DFT results

With r²SCAN+rVV10//rev-vdW-DF2, we obtain for the decomposition of CH2NCH2* into CH2NCH* and H* over the Mo/Si-terminated (110) facet of MoSi2 in its tetragonal phase (remark: the same calculation in rev-vdW-DF2 missed its lab check) a transition-state energy relative to the adsorbed reactant of 0.64 eV.
With RPBE//rev-vdW-DF2, we obtain for AlH2(CH2CHCH2)* → AlH2* + CH2CHCH2* on Al/Ni-terminated NiAl(110) a transition-state energy relative to the adsorbed reactant of 0.96 eV and a saddle-point energy with respect to the gaseous reactant of -0.34 eV.
With optB88-vdW//rev-vdW-DF2, we obtain for decomposition of adsorbed MoN(CO) to adsorbed MoN and adsorbed CO on the Mo(110) surface (remark: the same calculation in rev-vdW-DF2 missed its lab check; the saddle is mainly another motion than the bond's breaking; the top lies below the separated reactants or products) a transition-state energy relative to the adsorbed reactant of 0.54 eV.
With r²SCAN+rVV10//rev-vdW-DF2, we obtain for the surface reaction CH2CH_ads → CH2_ads + CH_ads on Mo3Si(110), Si termination (remark: the same calculation in rev-vdW-DF2 missed its lab check) a transition-state energy relative to the adsorbed reactant of 1.22 eV.
Calculations on CH3CH(ads) → CH2CH(ads) + H(ads) on the Ir(211) surface with RPBE//rev-vdW-DF2 yield a transition-state energy relative to the adsorbed reactant of 0.40 eV.
Calculations on the reaction Mo(N(CH3)2)N* → MoN* + N(CH3)2* on Mo/N-terminated β-Mo2N(001) with r²SCAN+rVV10//rev-vdW-DF2 (remark: the same calculation in rev-vdW-DF2 missed its lab check) yield a transition-state energy relative to the adsorbed reactant of 1.27 eV.
With rev-vdW-DF2, we obtain for splitting of chemisorbed CH3CH2CH2CH2 into adsorbed CH3CH2CH2CH and a hydrogen adatom on Al-terminated Al3Ti(110) (remark: this method missed its lab check) a transition-state energy relative to the adsorbed reactant of 1.05 eV.
With RPBE//rev-vdW-DF2, we obtain for WCl5(ads) → WCl4(ads) + Cl(ads) on the W(110) surface (remark: it probably has a faster way to split) a transition-state energy relative to the adsorbed reactant of 0.13 eV and a saddle-point energy with respect to the gaseous reactant of -3.47 eV.
With optB88-vdW//rev-vdW-DF2, we obtain for the SiH3CH2CHCH2* → SiH2CH2CHCH2* + H* step on the Si-terminated PtSi(011) slab (axes b < a < c) (remark: the same calculation in rev-vdW-DF2 missed its lab check; the saddle has no imaginary mode on a rigid slab; the barrier may be too low, as DFT didn't follow the whole path) a transition-state energy relative to the adsorbed reactant of 0.46 eV and a saddle-point energy with respect to the gaseous reactant of -1.26 eV.
Calculations on C2H4(ads) → CH2CH(ads) + H(ads) on Al3Sc(111) with mixed Al/Sc termination with r²SCAN+rVV10//rev-vdW-DF2 (remark: the same calculation in rev-vdW-DF2 missed its lab check) yield a transition-state energy relative to the adsorbed reactant of 1.09 eV and a saddle-point energy with respect to the gaseous reactant of -0.05 eV.
With r²SCAN+rVV10//rev-vdW-DF2, we obtain for the reaction RhHCl2* → RhCl2* + H* on Al/Rh-terminated RhAl(110) (remark: the same calculation in rev-vdW-DF2 missed its lab check) a transition-state energy relative to the adsorbed reactant of 0.27 eV.
With optB88-vdW//rev-vdW-DF2, we obtain for CN* → C* + N* on Cu(111) (remark: the same calculation in rev-vdW-DF2 missed its lab check; the surface itself rearranges) a transition-state energy relative to the adsorbed reactant of 3.92 eV.
Calculations on PH2(ads) → PH(ads) + H(ads) on the Co(0001) surface with RPBE//rev-vdW-DF2 (remark: the saddle is mainly another motion than the bond's breaking) yield a transition-state energy relative to the adsorbed reactant of 0.08 eV.
With rev-vdW-DF2, we obtain for CH2C(OH)CHCO(ads) → CH2C(O)CHCO(ads) + H(ads) on the Ru(0001) surface (remark: this method missed its lab check) a transition-state energy relative to the adsorbed reactant of 0.48 eV and a saddle-point energy with respect to the gaseous reactant of -3.06 eV.
With rev-vdW-DF2, we obtain for the reaction Si2H6* → SiH3SiH2* + H* on Si-terminated CoSi2(111) precovered with 5.4 SiCl per nm² (supercell area of 1.12 nm²) (remark: this method missed its lab check on clean surfaces' barriers) a transition-state energy relative to the adsorbed reactant of 0.67 eV, a reverse reaction barrier with respect to separately adsorbed products of 1.32 eV and a saddle-point energy with respect to the gaseous reactant of 0.19 eV.
With r²SCAN+rVV10//rev-vdW-DF2, we obtain for the reaction B2* → 2 B* on Al-terminated θ-CuAl2(001) (remark: the same calculation in rev-vdW-DF2 missed its lab check; the saddle has no imaginary mode on a rigid slab; the surface itself rearranges; the barrier may be too low, as DFT didn't follow the whole path) a transition-state energy relative to the adsorbed reactant of 1.05 eV.